DFT results

Q: What does HSE06 hybrid DFT give for Mg3IrO6 (R-3)?
A: The calculated Eg (direct) is 1.94 eV.

Q: What does r2SCAN meta-GGA give for Tl2In4Ga4Te19 (P-4) (temperature: 300)?
A: The average lattice thermal conductivity κL at 300 K without isotope scattering (Boltzmann transport equation, r2SCAN) is 0.43 W/(m K), the r2SCAN BTE 4ph share of heat-carrying phonon scattering at T = 300 K is 20.0 % and the phonon mean-free-path at a normalised accumulated thermal conductivity of 0.5 at 300 K (Peierls–Boltzmann equation, r²SCAN) is 17.9 nm.

Task: estimate the r²SCAN, for the best-conducting or the mean polarisation result for LiMg2SbP (Immm).
Answer: lowest plasmon energy for the electric field along the most conductive direction or averaged over directions 2.17 eV

Task: estimate the r2SCAN meta-GGA result for the (110) surface of PbNd2S4 (I-42d).
Answer: surface energy 0.63 J/m^2

Q: What does r²SCAN+U with independent particles and r²SCAN+U's gap give for NiPdO3 (R-3) (gap: own, wavelength: 496, thickness: 200)?
A: The difference in optical absorption threshold between polarizations is 0.00 eV, the abs. coeff. (496 nm) is 42.15 per μm, the photovoltaic efficiency limit for an absorber thickness of 200 nm is 23.0 % and the ion-clamped dielectric constant within the independent-particle approximation (IPA) is 10.56.

Q: What does r²SCAN+rVV10 give for Mg2GeSe4 (I-42m)?
A: The average volume per atom is 27.1 A^3/atom.

Q: What does r2SCAN meta-GGA give for Cu4Zn3Al (R-3m)?
A: The E_form is -0.15 eV/atom.

Q: What does r2SCAN meta-GGA give for Hf4TiSnC4 (P6_3mc)?
A: The B0 is 191 GPa.

Task: estimate the HSE06 hybrid DFT result for ZnGa2Te4 (I-42m) (wavelength: 193).
Answer: 193 nm refractive index calculated with the HSE06 hybrid functional 1.90 and birefringence Δn (λ = 193 nm, HSE06 bands) 0.224

Q: What does r2SCAN meta-GGA give for TiNbC2 (R-3m)?
A: The √⟨v_F²⟩ is 6.84 10⁵ m/s, the a-axis plasma energy ħω_p is 5.80 eV, the unscreened plasma frequency along b is 5.80 eV and the ωp,c is 6.03 eV.

Task: estimate the HSE06 hybrid DFT result for HfSnO4 (P2_12_12).
Answer: phonon thermal conductivity along a at 300 K from the BTE with HSE06 force constants 16.02 W/(m K), phononic thermal conductivity κph parallel to the crystallographic b axis at 300 K from the BTE at the HSE06 level 15.39 W/(m K), lattice thermal cond. κ_latt ∥ c (T = 300 K, HSE06, Boltzmann eq.) 9.89 W/(m K), HSE06 BTE mean free path Λ50 at 50% thermal conductivity accumulation at 300 K 68.5 nm, orientation-averaged phonon thermal conductivity at 300 K excluding phonon-isotope scattering (BTE with the HSE06 hybrid functional) 13.95 W/(m K) and 4ph share of the total scattering rate of heat-carrying phonons at 300 K (HSE06 phonon BTE) 2.8 %

Q: What does DFT (PBEsol) give for BaPt2B2 (I4/mmm)?
A: The B0 is 106 GPa.